Computed values

## Ba3Zr2VO9 in C2/m, at 300 K
r2SCAN+U results
lattice thermal conductivity κL of an individual 100 nm crystallite along the a axis: 4.3 W/m-K
b-axis lattice thermal conductivity of a single 100 nm grain: 3.7 W/m-K
intragranular κ_lat along the c axis (grain size 100 nm): 3.8 W/m-K

## orthorhombic cobalt(III) oxide (Co2O3) in Pbca, absolute temperature 600 K
r2SCAN+U results
lattice thermal conductivity κL of an individual 100 nm crystallite along the a axis: 17 W/m-K
b-axis lattice thermal conductivity of a single 100 nm grain: 17 W/m-K
intragranular κ_lat along the c axis (grain size 100 nm): 12 W/m-K

## hexagonal Hf2N2Se in P6_3/mmc, absolute temperature 300 K
r2SCAN results
lattice thermal conductivity κL of an individual 100 nm crystallite along the a axis: 14 W/m-K
b-axis lattice thermal conductivity of a single 100 nm grain: 14 W/m-K
intragranular κ_lat along the c axis (grain size 100 nm): 5.4 W/m-K

## monoclinic Mg2Ag2TeO6 in C2/m, absolute temperature 300 K
r2SCAN results
lattice thermal conductivity κL of an individual 100 nm crystallite along the a axis: 6.4 W/m-K
b-axis lattice thermal conductivity of a single 100 nm grain: 6.2 W/m-K
intragranular κ_lat along the c axis (grain size 100 nm): 7.7 W/m-K

## triclinic Zr3Y4O12 in P-1, absolute temperature 600 K
r2SCAN results
lattice thermal conductivity κL of an individual 100 nm crystallite along the a axis: 2.7 W/m-K
b-axis lattice thermal conductivity of a single 100 nm grain: 3.1 W/m-K
intragranular κ_lat along the c axis (grain size 100 nm): 2.5 W/m-K

## β-Ba3YB3O9, absolute temperature 300 K
r2SCAN results
lattice thermal conductivity κL of an individual 100 nm crystallite along the a axis: 1.3 W/m-K
b-axis lattice thermal conductivity of a single 100 nm grain: 1.3 W/m-K
intragranular κ_lat along the c axis (grain size 100 nm): 1.5 W/m-K

## trigonal Ti2HfS6 in P-31m, absolute temperature 300 K
r2SCAN+rVV10 results
lattice thermal conductivity κL of an individual 100 nm crystallite along the a axis: 3.4 W/m-K
b-axis lattice thermal conductivity of a single 100 nm grain: 3.4 W/m-K
intragranular κ_lat along the c axis (grain size 100 nm): 0.86 W/m-K

## rhombohedral strontium zinc oxide (SrZnO2) in R-3m, absolute temperature 300 K
r2SCAN results
lattice thermal conductivity κL of an individual 100 nm crystallite along the a axis: 6.1 W/m-K
b-axis lattice thermal conductivity of a single 100 nm grain: 6.1 W/m-K
intragranular κ_lat along the c axis (grain size 100 nm): 9.3 W/m-K

## rhombohedral BaCo2P2O8 in R-3, absolute temperature 600 K
r2SCAN+U results
lattice thermal conductivity κL of an individual 100 nm crystallite along the a axis: 2.2 W/m-K
b-axis lattice thermal conductivity of a single 100 nm grain: 2.2 W/m-K
intragranular κ_lat along the c axis (grain size 100 nm): 1.1 W/m-K

## hexagonal CrMgN2 in P6_3/mmc, absolute temperature 300 K
r2SCAN results
lattice thermal conductivity κL of an individual 100 nm crystallite along the a axis: 36 W/m-K
b-axis lattice thermal conductivity of a single 100 nm grain: 36 W/m-K
intragranular κ_lat along the c axis (grain size 100 nm): 19 W/m-K

## monoclinic Gd2SCl4 in C2/c, absolute temperature 300 K
r2SCAN results
lattice thermal conductivity κL of an individual 100 nm crystallite along the a axis: 0.73 W/m-K
b-axis lattice thermal conductivity of a single 100 nm grain: 0.76 W/m-K
intragranular κ_lat along the c axis (grain size 100 nm): 1.1 W/m-K

## orthorhombic La2TeS2 in Immm, absolute temperature 300 K
r2SCAN+rVV10 results
lattice thermal conductivity κL of an individual 100 nm crystallite along the a axis: 3.1 W/m-K
b-axis lattice thermal conductivity of a single 100 nm grain: 2.5 W/m-K
intragranular κ_lat along the c axis (grain size 100 nm): 1.4 W/m-K

## Fe14O15 in P-1, at 300 K
r2SCAN+U results
lattice thermal conductivity κL of an individual 100 nm crystallite along the a axis: 4.0 W/m-K
b-axis lattice thermal conductivity of a single 100 nm grain: 4.2 W/m-K
intragranular κ_lat along the c axis (grain size 100 nm): 3.9 W/m-K

## Ag2Cu2O3 in I41/amd, at 300 K
r2SCAN results
lattice thermal conductivity κL of an individual 100 nm crystallite along the a axis: 5.0 W/m-K
b-axis lattice thermal conductivity of a single 100 nm grain: 5.0 W/m-K
intragranular κ_lat along the c axis (grain size 100 nm): 3.5 W/m-K

## RbCr3S5 in C2/m, at 600 K
r2SCAN results
lattice thermal conductivity κL of an individual 100 nm crystallite along the a axis: 1.1 W/m-K
b-axis lattice thermal conductivity of a single 100 nm grain: 4.4 W/m-K
intragranular κ_lat along the c axis (grain size 100 nm): 1.7 W/m-K

## tetragonal RhNiSr2O6 in I4/m, absolute temperature 300 K
r2SCAN+U results
lattice thermal conductivity κL of an individual 100 nm crystallite along the a axis: 1.9 W/m-K
b-axis lattice thermal conductivity of a single 100 nm grain: 1.9 W/m-K
intragranular κ_lat along the c axis (grain size 100 nm): 2.3 W/m-K